Computed values

According to r2SCAN+U, Na₅MnO₄ (#31) has a largest local spin moment inside an integration sphere of 3.18 μB and a relative energy of the lowest-lying non-altermagnetic spin structure (lowest altermagnet taken as zero) of -1.9 meV per magnetic atom. At the r²SCAN level, SrPd5Ge3 (Cmcm) shows a ρλ along the worst axis of 27.9 ×10⁻¹⁶ Ω m². At the r²SCAN level, Sc3HfRh2 (Pmc21) shows a ρλ along the worst axis of 52.4 ×10⁻¹⁶ Ω m². According to r²SCAN, Ca₂Pt₆ZnB (#166) has a color coordinate L* of 78, a redness (a*) of 3, a CIELAB b* (+ yellow, − blue) of -1 and a C*_ab of 3. At the r2SCAN + spin-orbit coupling level, Na₂GeAs₂ (#72) shows a spin-splitting energy ΔE (VB) of 0.00 meV, a k-linear spin-splitting coefficient of the valence band of 0.00 eV Å, a spin splitting Δ_CB of 0.00 meV and a spin-splitting parameter α of the conduction band of 0.00 eV Å. At the HSE level, Cs₂CrO₄ (#62) shows a calculated E_g (direct) of 4.68 eV and a calculated band gap in the presence of spin-orbit coupling of 4.66 eV. According to r²SCAN, Ca₅PdZn₄ (#123) has an ε_2^inter(3 eV) of 6.1 and an ε_2^inter(5 eV) of 4.0. At the HSE level, Sr₂ZrIrO₆ (#225) shows a calculated single-spin-channel band gap of 3.89 eV.